Relaxed structures from a DFT study of Cl at the coincidence interface of Mo(110) with two sheets of graphene

They can include metastable forms and reference structures, such as a clean host or a free molecule. Learned potentials proposed many of the starting structures, and made any amorphous part.

A periodic cell (1 Cl and 127 Mo atoms), relaxed in r2SCAN+rVV10:
128
Lattice="12.5754 0 0 0 12.5754 0 0 0 12.5754" pbc="T T T"
Mo 3.188 0.028 0.004
Mo 9.387 0.03 0.003
Mo 3.139 3.143 0.003
Mo 6.286 3.146 0.003
Mo 9.434 3.144 0.002
Mo 12.574 3.126 0.004
Mo -0.001 6.274 0.003
Mo 3.146 6.288 0.003
Mo 6.287 6.286 0.003
Mo 9.428 6.289 0.002
Mo 0.001 9.344 0.003
Mo 3.147 9.433 0.003
Mo 6.288 9.429 0.003
Mo 9.43 9.434 0.003
Mo 6.287 12.571 0.003
Mo 1.584 1.575 1.588
Mo 4.726 1.576 1.578
Mo 7.846 1.576 1.579
Mo 10.988 1.58 1.59
Mo 1.569 4.719 1.573
Mo 4.713 4.716 1.574
Mo 7.861 4.714 1.573
Mo 11.005 4.72 1.573
Mo 1.576 7.853 1.578
Mo 4.715 7.86 1.575
Mo 7.859 7.86 1.573
Mo 10.999 7.856 1.58
Mo 1.574 11.013 1.575
Mo 4.717 11.002 1.577
Mo 7.858 11 1.577
Mo 11.002 11.016 1.576
Mo 6.287 0 3.149
Mo -0.001 3.144 3.143
Mo 3.131 3.13 3.135
Mo 6.286 3.146 3.149
Mo 9.441 3.13 3.137
Mo 0 6.289 3.148
Mo 3.143 6.281 3.147
Mo 6.287 6.289 3.149
Mo 9.431 6.281 3.147
Mo 0 9.434 3.148
Mo 3.144 9.429 3.146
Mo 6.287 9.431 3.146
Mo 9.431 9.429 3.146
Mo 3.14 12.572 3.144
Mo 9.433 12.572 3.144
Mo 0 0.03 3.191
Mo 1.574 1.576 4.73
Mo 4.714 1.573 4.718
Mo 7.86 1.573 4.718
Mo 11 1.577 4.73
Mo 1.57 4.715 4.717
Mo 4.715 4.718 4.72
Mo 7.857 4.719 4.719
Mo 11.004 4.715 4.716
Mo 1.571 7.86 4.718
Mo 4.716 7.859 4.72
Mo 7.859 7.861 4.719
Mo 11.003 7.86 4.718
Mo 1.575 11 4.72
Mo 4.714 11.005 4.717
Mo 7.861 11.006 4.717
Mo 11.001 11.002 4.719
Mo 3.145 -0.001 6.291
Mo 9.429 0 6.29
Mo -0.001 3.146 6.291
Mo 3.145 3.145 6.291
Mo 6.286 3.141 6.291
Mo 9.429 3.145 6.291
Mo 0 6.286 6.29
Mo 3.146 6.288 6.291
Mo 6.287 6.282 6.291
Mo 9.428 6.288 6.291
Mo 0 9.428 6.29
Mo 3.144 9.43 6.29
Mo 6.288 9.422 6.29
Mo 9.431 9.431 6.29
Mo -0.001 12.571 6.291
Mo 6.287 12.571 6.29
Mo 10.999 1.576 7.85
Mo 1.574 1.575 7.851
Mo 4.714 1.572 7.863
Mo 7.86 1.573 7.864
Mo 1.57 4.714 7.866
Mo 4.715 4.717 7.862
Mo 7.859 4.717 7.862
Mo 11.004 4.714 7.864
Mo 1.572 7.859 7.862
Mo 4.717 7.859 7.862
Mo 7.859 7.859 7.862
Mo 11.005 7.859 7.862
Mo 1.574 11 7.862
Mo 4.714 11.006 7.864
Mo 7.861 11.005 7.864
Mo 11 11 7.861
Mo -0.001 0.028 9.389
Mo 6.288 -0.001 9.432
Mo -0.001 3.142 9.439
Mo 3.132 3.128 9.445
Mo 6.287 3.144 9.433
Mo 9.442 3.129 9.446
Mo -0.001 6.287 9.432
Mo 3.144 6.279 9.434
Mo 6.288 6.288 9.432
Mo 9.431 6.28 9.434
Mo 0 9.433 9.432
Mo 3.145 9.426 9.434
Mo 6.288 9.43 9.434
Mo 9.432 9.428 9.434
Mo 3.141 12.57 9.438
Mo 9.434 12.571 9.437
Mo 1.585 1.576 10.992
Mo 4.726 1.575 11.003
Mo 7.847 1.575 11.004
Mo 10.988 1.575 10.993
Mo 1.57 4.718 11.008
Mo 4.713 4.713 11.008
Mo 7.862 4.715 11.007
Mo 11.005 4.719 11.008
Mo 1.576 7.854 11.002
Mo 4.717 7.858 11.007
Mo 7.86 7.859 11.006
Mo 10.999 7.853 11.003
Mo 1.573 11.011 11.005
Mo 4.718 10.999 11.003
Mo 7.859 11.001 11.003
Mo 11.003 11.013 11.005
Cl 0.001 12.136 12.574

A periodic cell (1 Cl and 128 Mo atoms), relaxed in r2SCAN+rVV10:
129
Lattice="12.5754 0 0 0 12.5754 0 0 0 12.5754" pbc="T T T"
Cl 1.572 0 0.001
Mo 3.702 0.003 0
Mo 6.399 0 0
Mo 9.321 0 0.003
Mo 3.178 3.166 0.001
Mo 6.306 3.161 0.001
Mo 9.413 3.161 0.002
Mo 12.541 3.166 0.001
Mo 0.003 6.288 0.002
Mo 3.141 6.288 0
Mo 6.289 6.288 0.001
Mo 9.43 6.288 0.002
Mo 3.179 9.409 0.002
Mo 6.306 9.414 0.001
Mo 9.414 9.414 0.002
Mo 12.542 9.41 0.002
Mo 12.017 12.573 0.003
Mo 1.572 1.642 1.641
Mo 4.779 1.629 1.63
Mo 7.86 1.593 1.596
Mo 10.943 1.63 1.632
Mo 1.574 4.723 1.57
Mo 4.72 4.729 1.578
Mo 7.86 4.727 1.578
Mo 11.001 4.729 1.579
Mo 4.719 7.847 1.578
Mo 7.859 7.849 1.577
Mo 11.001 7.848 1.579
Mo 1.572 7.854 1.57
Mo 1.571 10.935 1.64
Mo 4.776 10.947 1.629
Mo 10.941 10.947 1.632
Mo 7.859 10.982 1.595
Mo 0 6.288 3.15
Mo 3.143 6.288 3.149
Mo 6.286 6.288 3.15
Mo 9.432 6.288 3.149
Mo 3.178 0 3.166
Mo 6.306 0 3.162
Mo 9.413 0 3.163
Mo 12.539 0 3.167
Mo 3.144 3.162 3.162
Mo 6.293 3.163 3.164
Mo 9.426 3.163 3.165
Mo 12.574 3.162 3.163
Mo 0 9.414 3.163
Mo 3.144 9.413 3.163
Mo 6.292 9.413 3.164
Mo 9.425 9.413 3.165
Mo 1.573 1.57 4.723
Mo 4.719 1.577 4.731
Mo 7.859 1.577 4.728
Mo 11.001 1.577 4.731
Mo 1.572 4.718 4.718
Mo 4.719 4.721 4.722
Mo 7.859 4.718 4.719
Mo 11.001 4.721 4.723
Mo 1.572 7.857 4.719
Mo 4.719 7.856 4.722
Mo 7.859 7.858 4.718
Mo 11.001 7.854 4.723
Mo 1.573 11.006 4.723
Mo 4.718 10.998 4.73
Mo 7.859 10.999 4.728
Mo 11.001 11 4.73
Mo 0.003 0 6.29
Mo 3.141 0 6.289
Mo 6.288 -0.001 6.289
Mo 9.431 0.001 6.289
Mo 0 3.149 6.29
Mo 3.144 3.149 6.289
Mo 6.288 3.149 6.289
Mo 9.432 3.149 6.289
Mo 0.003 6.288 6.29
Mo 3.141 6.287 6.288
Mo 6.282 6.287 6.289
Mo 9.437 6.288 6.289
Mo 0 9.427 6.289
Mo 3.144 9.427 6.288
Mo 6.287 9.427 6.289
Mo 9.432 9.427 6.289
Mo 4.718 1.576 7.848
Mo 11.001 1.577 7.848
Mo 4.718 10.998 7.848
Mo 7.86 10.999 7.85
Mo 11 10.999 7.847
Mo 1.571 1.57 7.855
Mo 7.86 1.576 7.85
Mo 1.572 4.718 7.86
Mo 4.718 4.721 7.856
Mo 7.86 4.718 7.86
Mo 11 4.72 7.856
Mo 1.571 7.857 7.86
Mo 4.718 7.855 7.855
Mo 7.86 7.858 7.859
Mo 11 7.855 7.856
Mo 1.571 11.005 7.855
Mo 3.18 0 9.411
Mo 6.306 0 9.415
Mo 9.413 0 9.416
Mo 12.541 0.001 9.412
Mo 0 3.163 9.415
Mo 3.143 3.162 9.415
Mo 6.294 3.163 9.413
Mo 9.427 3.162 9.414
Mo 0 6.288 9.429
Mo 3.143 6.288 9.428
Mo 6.287 6.288 9.429
Mo 9.433 6.287 9.428
Mo 0 9.414 9.416
Mo 3.145 9.413 9.415
Mo 6.293 9.412 9.413
Mo 9.427 9.412 9.414
Mo 1.573 1.64 10.938
Mo 4.778 1.628 10.946
Mo 10.942 1.629 10.949
Mo 1.571 10.934 10.937
Mo 4.776 10.945 10.946
Mo 10.94 10.946 10.948
Mo 7.86 1.593 10.983
Mo 1.572 4.722 11.008
Mo 4.718 4.728 10.999
Mo 7.86 4.726 11.001
Mo 11 4.729 11
Mo 4.718 7.846 10.999
Mo 7.859 7.849 11
Mo 10.999 7.846 11
Mo 1.57 7.853 11.008
Mo 7.859 10.982 10.982

A periodic cell (88 C, 1 Cl and 95 Mo atoms), relaxed in r2SCAN+rVV10 with the first 60 atoms held:
184
Lattice="1.8149 10.2666 0 -9.9819 5.1333 0 1.5356 -0.8638 19.158" pbc="T T T"
C -5.473 10.73 13.515
C -4.086 11.024 13.556
C -4.894 8.398 13.664
C -3.52 8.694 13.7
C -5.863 9.403 13.68
C -3.122 10.023 13.72
C -6.438 11.729 13.681
C -6.036 13.057 13.738
C -4.665 13.352 13.743
C -3.699 12.345 13.768
C -5.284 7.086 13.942
C -6.088 4.4 14.004
C 2.191 6.304 14.019
C -2.564 7.698 13.98
C -7.204 9.109 14.049
C -6.99 14.052 14.034
C -4.173 2.376 14.132
C -4.732 4.732 14.127
C -8.411 5.111 14.133
C -7.046 5.419 14.098
C -4.325 6.07 14.054
C -2.96 6.374 14.087
C -6.639 6.76 14.107
C -1.772 10.313 14.091
C 1.794 4.966 14.169
C 1.209 7.289 14.19
C -7.604 7.77 14.231
C -1.184 7.99 14.183
C 1.611 8.627 14.218
C -0.783 9.33 14.216
C 0.599 0.989 14.321
C -1.795 1.696 14.327
C 0.995 2.318 14.279
C -3.769 3.719 14.279
C -2.386 4.034 14.284
C 0.403 4.657 14.289
C -1.989 5.363 14.285
C -0.193 6.996 14.263
C 0.618 9.624 14.3
C -1.373 11.651 14.26
C -0.797 0.695 14.408
C -1.396 3.029 14.396
C 0.005 3.324 14.389
C -0.593 5.658 14.356
Mo -6.158 7.075 16.447
Mo 1.085 1.962 16.542
Mo -7.962 4.524 16.469
Mo -5.227 4.489 16.457
Mo -2.489 4.467 16.54
Mo -3.43 7.044 16.461
Mo 2.043 7.047 16.482
Mo -0.707 7.073 16.534
Mo -7.042 9.609 16.457
Mo -4.327 9.641 16.536
Mo -1.64 9.649 16.503
Mo 1.114 9.608 16.546
Mo -5.235 12.199 16.531
Mo -2.529 12.222 16.48
Mo -1.604 1.899 16.568
Mo 0.206 4.518 16.552
Mo -3.146 2.795 1.737
Mo -0.416 2.792 1.745
Mo -9.496 5.362 1.73
Mo -6.782 5.368 1.728
Mo -4.061 5.365 1.73
Mo -1.318 5.359 1.745
Mo -7.684 7.93 1.731
Mo -4.967 7.933 1.722
Mo -2.233 7.922 1.732
Mo 0.482 7.936 1.743
Mo -8.585 10.5 1.727
Mo -5.874 10.493 1.723
Mo -3.142 10.487 1.74
Mo -0.423 10.499 1.741
Mo -6.775 13.065 1.724
Mo -4.061 13.061 1.732
Mo -4.954 4.078 3.947
Mo -5.871 6.646 3.939
Mo -3.139 6.653 3.949
Mo -6.78 9.211 3.949
Mo -4.048 9.209 3.948
Mo 1.397 9.215 3.949
Mo -7.689 11.781 3.943
Mo -4.958 11.778 3.937
Mo -2.235 11.78 3.949
Mo -1.325 1.514 3.976
Mo -7.69 4.088 3.951
Mo -2.235 4.087 3.96
Mo 0.477 4.071 3.977
Mo -8.589 6.651 3.961
Mo -0.421 6.651 3.962
Mo -1.316 9.224 3.979
Mo -5.871 10.488 6.142
Mo -3.132 10.496 6.146
Mo -6.758 13.062 6.147
Mo -4.051 13.072 6.139
Mo 0.492 0.211 6.191
Mo -3.152 2.791 6.166
Mo -0.422 2.787 6.223
Mo -6.755 5.355 6.156
Mo -4.067 5.381 6.159
Mo -1.34 5.366 6.189
Mo 1.369 5.378 6.171
Mo -7.692 7.911 6.176
Mo -4.967 7.913 6.159
Mo -2.229 7.919 6.186
Mo 0.478 7.952 6.201
Mo -0.415 10.501 6.198
Mo -2.295 4.14 8.243
Mo -4.945 4.045 8.343
Mo -8.517 6.617 8.287
Mo -5.877 6.615 8.329
Mo -4.059 9.146 8.289
Mo -6.79 9.223 8.315
Mo -1.328 9.287 8.344
Mo -4.906 11.718 8.285
Mo -7.671 11.836 8.288
Mo -2.282 11.788 8.337
Mo -7.666 4.075 8.371
Mo 0.576 4.267 8.38
Mo -3.146 6.6 8.358
Mo -0.383 6.718 8.413
Mo 1.475 9.215 8.375
Cl -0.82 2.228 8.771
C -4.161 10.31 10.425
C -6.557 10.99 10.416
C -3.584 7.965 10.527
C -4.575 8.974 10.496
C -5.163 11.311 10.488
C -7.542 11.993 10.527
C -4.762 12.64 10.5
C -5.171 2.669 10.553
C -5.789 4.997 10.606
C -5.391 6.338 10.639
C 1.063 6.526 10.607
C -3.985 6.622 10.612
C -2.207 8.269 10.648
C -5.973 8.662 10.567
C -6.967 9.644 10.591
C -2.766 10.613 10.561
C -7.143 13.349 10.554
C -5.76 13.645 10.613
C -4.785 4.002 10.693
C -7.188 4.706 10.705
C -6.383 7.325 10.701
C 0.107 7.551 10.675
C 0.517 8.905 10.733
C -1.8 9.595 10.709
C -2.363 11.934 10.733
C -1.251 7.233 10.775
C 1.878 9.223 10.8
C 1.639 4.201 10.869
C 0.659 5.196 10.881
C -3.021 5.625 10.928
C -0.442 9.916 10.905
C -3.413 4.292 10.973
C -8.156 5.702 11.005
C -7.752 7.028 11.015
C -1.655 5.923 11.056
C 0.461 0.261 11.157
C -2.847 1.959 11.164
C 1.264 2.892 11.22
C -0.691 4.919 11.222
C -1.878 0.949 11.251
C -2.462 3.291 11.283
C -0.501 1.244 11.42
C -1.085 3.6 11.442
C -0.095 2.589 11.479
Mo -6.165 3.215 18.645
Mo -7.05 5.779 18.641
Mo -4.335 5.791 18.635
Mo -5.223 8.355 18.637
Mo 0.212 0.647 18.707
Mo -3.447 3.214 18.678
Mo -0.698 3.216 18.718
Mo 2.047 3.223 18.672
Mo -1.61 5.783 18.699
Mo 1.135 5.793 18.67
Mo -2.514 8.339 18.667
Mo 0.206 8.346 18.682
Mo 2.923 8.354 18.67
Mo -6.146 10.93 18.654
Mo -3.433 10.903 18.66
Mo -0.722 10.905 18.687

A periodic cell (88 C, 1 Cl and 95 Mo atoms), relaxed in r2SCAN+rVV10 with the first 60 atoms held:
184
Lattice="1.8149 10.2666 0 -9.9819 5.1333 0 1.5356 -0.8638 19.158" pbc="T T T"
C -5.473 10.73 13.515
C -4.086 11.024 13.556
C -4.894 8.398 13.664
C -3.52 8.694 13.7
C -5.863 9.403 13.68
C -3.122 10.023 13.72
C -6.438 11.729 13.681
C -6.036 13.057 13.738
C -4.665 13.352 13.743
C -3.699 12.345 13.768
C -5.284 7.086 13.942
C -6.088 4.4 14.004
C 2.191 6.304 14.019
C -2.564 7.698 13.98
C -7.204 9.109 14.049
C -6.99 14.052 14.034
C -4.173 2.376 14.132
C -4.732 4.732 14.127
C -8.411 5.111 14.133
C -7.046 5.419 14.098
C -4.325 6.07 14.054
C -2.96 6.374 14.087
C -6.639 6.76 14.107
C -1.772 10.313 14.091
C 1.794 4.966 14.169
C 1.209 7.289 14.19
C -7.604 7.77 14.231
C -1.184 7.99 14.183
C 1.611 8.627 14.218
C -0.783 9.33 14.216
C 0.599 0.989 14.321
C -1.795 1.696 14.327
C 0.995 2.318 14.279
C -3.769 3.719 14.279
C -2.386 4.034 14.284
C 0.403 4.657 14.289
C -1.989 5.363 14.285
C -0.193 6.996 14.263
C 0.618 9.624 14.3
C -1.373 11.651 14.26
C -0.797 0.695 14.408
C -1.396 3.029 14.396
C 0.005 3.324 14.389
C -0.593 5.658 14.356
Mo -6.158 7.075 16.447
Mo 1.085 1.962 16.542
Mo -7.962 4.524 16.469
Mo -5.227 4.489 16.457
Mo -2.489 4.467 16.54
Mo -3.43 7.044 16.461
Mo 2.043 7.047 16.482
Mo -0.707 7.073 16.534
Mo -7.042 9.609 16.457
Mo -4.327 9.641 16.536
Mo -1.64 9.649 16.503
Mo 1.114 9.608 16.546
Mo -5.235 12.199 16.531
Mo -2.529 12.222 16.48
Mo -1.604 1.899 16.568
Mo 0.206 4.518 16.552
Mo -0.405 2.801 1.733
Mo -9.481 5.367 1.732
Mo -6.767 5.371 1.726
Mo -4.045 5.373 1.735
Mo -1.315 5.37 1.744
Mo -7.666 7.934 1.719
Mo -4.955 7.94 1.725
Mo -2.216 7.929 1.747
Mo 0.498 7.939 1.73
Mo -8.582 10.508 1.734
Mo -5.86 10.504 1.725
Mo -3.135 10.496 1.732
Mo -0.419 10.507 1.746
Mo -6.763 13.068 1.723
Mo -4.041 13.067 1.734
Mo -3.134 2.806 1.755
Mo -7.66 4.089 3.942
Mo 0.507 4.087 3.945
Mo -8.577 6.655 3.949
Mo -5.847 6.654 3.949
Mo -6.762 9.22 3.938
Mo -4.026 9.225 3.945
Mo 1.403 9.22 3.949
Mo -4.94 11.791 3.945
Mo -1.312 1.521 3.963
Mo -4.94 4.094 3.959
Mo -2.216 4.094 3.977
Mo -0.417 6.648 3.984
Mo -3.132 6.662 3.953
Mo -1.309 9.22 3.962
Mo -7.675 11.794 3.952
Mo -2.21 11.804 3.972
Mo -4.946 7.944 6.146
Mo -5.853 10.511 6.126
Mo -6.756 13.081 6.143
Mo 0.529 0.222 6.165
Mo -3.107 2.84 6.217
Mo -0.377 2.815 6.169
Mo -6.758 5.383 6.162
Mo -4.021 5.405 6.181
Mo -1.325 5.382 6.193
Mo 1.39 5.365 6.161
Mo -7.66 7.92 6.154
Mo -2.215 7.937 6.218
Mo 0.507 7.96 6.209
Mo -3.102 10.514 6.167
Mo -0.381 10.515 6.192
Mo -4.017 13.103 6.163
Mo -1.234 1.461 8.247
Mo -7.666 4.117 8.322
Mo -4.994 4.118 8.298
Mo 0.546 4.095 8.343
Mo -5.847 6.629 8.347
Mo -6.786 9.193 8.283
Mo -4.056 9.261 8.275
Mo -7.643 11.763 8.293
Mo -4.954 11.83 8.306
Mo -0.38 6.635 8.362
Mo -8.582 6.662 8.365
Mo -3.104 6.779 8.414
Mo 1.41 9.195 8.386
Mo -1.299 9.263 8.398
Mo -2.293 11.68 8.381
Cl -2.598 3.428 8.689
C -6.636 10.358 10.422
C -5.23 10.653 10.411
C -6.042 8.023 10.479
C -4.644 8.317 10.534
C -7.042 9.027 10.532
C -4.238 9.645 10.53
C -7.628 11.364 10.531
C -4.832 11.986 10.542
C -7.232 12.697 10.517
C -5.83 12.99 10.461
C -7.248 4.06 10.597
C 0.966 5.906 10.551
C -6.446 6.687 10.609
C -2.857 9.97 10.577
C 1.549 3.582 10.692
C -8.246 5.056 10.702
C -7.848 6.395 10.713
C -0.001 6.919 10.66
C -3.678 7.3 10.731
C -2.317 7.607 10.703
C 0.41 8.261 10.733
C 1.777 8.571 10.735
C -1.897 8.95 10.689
C -3.445 12.3 10.692
C -5.853 4.353 10.752
C 0.558 4.57 10.758
C -5.46 5.691 10.769
C -1.364 6.576 10.768
C -2.454 11.308 10.784
C 1.153 2.25 10.872
C -4.083 5.981 10.932
C -0.546 9.282 10.868
C 2.173 9.895 10.893
C -4.881 3.365 10.953
C -1.757 5.277 11.123
C -0.598 0.622 11.195
C -0.202 1.954 11.215
C -0.783 4.28 11.156
C -3.131 4.99 11.23
C -0.158 10.588 11.196
C -1.125 11.596 11.215
C -3.54 3.66 11.313
C -2.559 2.654 11.427
C -1.169 2.96 11.386
Mo -6.158 3.219 18.645
Mo -7.046 5.78 18.64
Mo -4.325 5.793 18.633
Mo -5.221 8.355 18.639
Mo -6.137 10.932 18.648
Mo 0.217 0.651 18.708
Mo -3.441 3.213 18.68
Mo -0.695 3.218 18.718
Mo 2.052 3.228 18.67
Mo -1.605 5.786 18.699
Mo 1.137 5.793 18.675
Mo -2.506 8.34 18.674
Mo 0.209 8.347 18.677
Mo 2.926 8.358 18.673
Mo -3.43 10.905 18.661
Mo -0.717 10.905 18.687

A periodic cell (88 C, 1 Cl and 95 Mo atoms), relaxed in r2SCAN+rVV10 with the first 60 atoms held:
184
Lattice="1.8149 10.2666 0 -9.9819 5.1333 0 1.5356 -0.8638 19.158" pbc="T T T"
C -5.473 10.73 13.515
C -4.086 11.024 13.556
C -4.894 8.398 13.664
C -3.52 8.694 13.7
C -5.863 9.403 13.68
C -3.122 10.023 13.72
C -6.438 11.729 13.681
C -6.036 13.057 13.738
C -4.665 13.352 13.743
C -3.699 12.345 13.768
C -5.284 7.086 13.942
C -6.088 4.4 14.004
C 2.191 6.304 14.019
C -2.564 7.698 13.98
C -7.204 9.109 14.049
C -6.99 14.052 14.034
C -4.173 2.376 14.132
C -4.732 4.732 14.127
C -8.411 5.111 14.133
C -7.046 5.419 14.098
C -4.325 6.07 14.054
C -2.96 6.374 14.087
C -6.639 6.76 14.107
C -1.772 10.313 14.091
C 1.794 4.966 14.169
C 1.209 7.289 14.19
C -7.604 7.77 14.231
C -1.184 7.99 14.183
C 1.611 8.627 14.218
C -0.783 9.33 14.216
C 0.599 0.989 14.321
C -1.795 1.696 14.327
C 0.995 2.318 14.279
C -3.769 3.719 14.279
C -2.386 4.034 14.284
C 0.403 4.657 14.289
C -1.989 5.363 14.285
C -0.193 6.996 14.263
C 0.618 9.624 14.3
C -1.373 11.651 14.26
C -0.797 0.695 14.408
C -1.396 3.029 14.396
C 0.005 3.324 14.389
C -0.593 5.658 14.356
Mo -6.158 7.075 16.447
Mo 1.085 1.962 16.542
Mo -7.962 4.524 16.469
Mo -5.227 4.489 16.457
Mo -2.489 4.467 16.54
Mo -3.43 7.044 16.461
Mo 2.043 7.047 16.482
Mo -0.707 7.073 16.534
Mo -7.042 9.609 16.457
Mo -4.327 9.641 16.536
Mo -1.64 9.649 16.503
Mo 1.114 9.608 16.546
Mo -5.235 12.199 16.531
Mo -2.529 12.222 16.48
Mo -1.604 1.899 16.568
Mo 0.206 4.518 16.552
Mo -3.151 2.793 1.747
Mo -0.42 2.791 1.745
Mo -9.506 5.361 1.732
Mo -6.789 5.371 1.722
Mo -4.066 5.367 1.734
Mo -1.327 5.358 1.742
Mo -7.691 7.929 1.719
Mo -4.973 7.936 1.721
Mo -2.241 7.922 1.738
Mo 0.487 7.926 1.742
Mo -8.596 10.496 1.73
Mo -5.886 10.501 1.724
Mo -3.154 10.494 1.737
Mo -0.433 10.494 1.735
Mo -6.782 13.065 1.716
Mo -4.067 13.064 1.729
Mo -7.704 4.075 3.946
Mo -4.971 4.081 3.939
Mo -5.891 6.649 3.942
Mo -3.152 6.639 3.95
Mo -6.792 9.211 3.938
Mo -4.07 9.212 3.935
Mo -1.334 9.209 3.949
Mo -4.98 11.784 3.946
Mo -1.33 1.519 3.975
Mo -2.248 4.075 3.962
Mo 0.472 4.076 3.975
Mo -8.604 6.639 3.96
Mo -0.438 6.645 3.956
Mo 1.38 9.21 3.955
Mo -7.709 11.769 3.969
Mo -2.246 11.778 3.954
Mo -4.977 7.922 6.136
Mo -5.895 10.498 6.132
Mo -3.154 10.505 6.143
Mo 0.476 0.228 6.188
Mo -3.146 2.814 6.177
Mo -0.431 2.804 6.228
Mo -6.778 5.347 6.15
Mo -4.09 5.374 6.158
Mo -1.356 5.385 6.193
Mo 1.363 5.358 6.188
Mo -7.692 7.936 6.159
Mo -2.274 7.929 6.16
Mo 0.47 7.91 6.206
Mo -0.416 10.478 6.181
Mo -6.803 13.075 6.168
Mo -4.06 13.081 6.151
Mo -7.7 4.122 8.34
Mo -4.967 4.101 8.325
Mo -2.337 4.112 8.272
Mo -8.547 6.579 8.26
Mo -5.901 6.676 8.332
Mo -6.767 9.202 8.316
Mo -1.375 9.16 8.306
Mo -4.133 9.277 8.282
Mo -7.688 11.707 8.322
Mo -4.978 11.848 8.276
Mo -2.253 11.769 8.324
Mo -1.45 1.314 8.387
Mo -0.52 6.644 8.393
Mo -3.18 6.652 8.383
Mo 1.339 9.135 8.409
Cl -0.073 3.353 8.759
C -2.585 10.045 10.427
C -4.979 10.726 10.411
C -5.784 8.1 10.522
C -4.379 8.397 10.502
C -3.979 9.725 10.495
C -6.382 10.425 10.494
C -4.57 12.061 10.493
C -5.563 13.071 10.495
C -6.977 4.146 10.595
C -5.571 4.431 10.641
C -5.17 5.772 10.629
C -3.385 7.39 10.646
C -2.006 7.689 10.616
C -1.603 9.04 10.56
C -0.232 9.376 10.636
C -2.179 11.391 10.606
C -3.174 12.376 10.563
C -6.946 12.77 10.6
C -4.58 3.446 10.724
C -6.174 6.766 10.666
C 0.723 8.349 10.689
C -6.785 9.1 10.672
C -7.351 11.441 10.654
C -3.773 6.064 10.75
C -1.047 6.679 10.843
C 0.312 6.998 10.751
C 2.081 8.667 10.764
C -2.623 1.436 10.899
C -7.947 5.145 10.876
C 1.274 5.983 10.864
C -7.555 6.479 10.915
C 0.17 10.707 10.904
C 0.671 -0.286 11.024
C -3.216 3.742 11.064
C -2.812 5.069 11.065
C -8.114 8.81 11.112
C -0.289 0.718 11.208
C -2.249 2.745 11.25
C 0.899 4.682 11.21
C -1.444 5.374 11.195
C -8.501 7.478 11.239
C 0.108 2.038 11.423
C -0.475 4.388 11.416
C -0.882 3.046 11.482
Mo -6.168 3.214 18.646
Mo -7.055 5.779 18.639
Mo -4.338 5.787 18.635
Mo -5.229 8.351 18.638
Mo 0.208 0.647 18.707
Mo -3.45 3.209 18.677
Mo -0.703 3.214 18.719
Mo 2.042 3.224 18.671
Mo -1.613 5.782 18.696
Mo 1.13 5.792 18.673
Mo -2.519 8.335 18.668
Mo 0.203 8.344 18.684
Mo 2.919 8.354 18.667
Mo -6.148 10.928 18.651
Mo -3.437 10.9 18.658
Mo -0.728 10.903 18.684
